formula	case	functional	remark	E_ads before reaction (negative = bound) [eV]	reaction energy after byproduct desorption, relative to the separated reactants [eV]	net energy change from isolated reactants to isolated products at the most favorable site examined [eV]	energy change on going from infinitely separated reactants to surface-bound products, before any desorb [eV]	energy required to desorb the gaseous product [eV]
α-cristobalite SiO2(101) with 4.9 single silanols per nm²	reaction Zr-O-H* + GaMe3 → Zr-O-GaMe2* + CH4 (next cycle's ligand exchange; following O-H* + ZrCl4 → O-ZrCl3* + HCl and then O-ZrCl3* + H2O → O-ZrCl2(OH)* + HCl and then O-ZrCl2(OH)* + H2O → O-ZrCl(OH)2* + HCl and then O-ZrCl(OH)2* + H2O → O-Zr(OH)3* + HCl; the grafted Zr is bonded to one O and one OH of the surface), 1.63 nm² cell	rev-vdW-DF2//r2SCAN+rVV10	not checked against measurements	-0.76	-1.38	-1.51	-1.48	0.10